With r²SCAN+SOC, we obtain for orthorhombic intermetallic PtAu5 (space group Cmmm) ((100) in-plane biaxial strain of -1.2%) an electronic DOS in a window of about ±0.2 eV centered on the Fermi energy of 0.300 states/eV per atom, an E(ε) − E(0) of 1.933 meV atom⁻¹ and a half-trace of the in-plane stress tensor (compression negative) of -1.707 GPa.

With B1WC, we obtain for trigonal CdTiSeO6 (space group P312) a calculated lowest direct bandgap of 3.515 eV.

Calculations on rhombohedral ordered Mg0.2Cd0.8Te (space group R3m) with hybrid DFT (HSE06) yield a volume of 35.0 A^3/atom.

With hybrid DFT (HSE06), we obtain for trigonal ordered K0.5Na0.5AgSe (space group P-3m1) a calculated bandgap energy of 0.92 eV.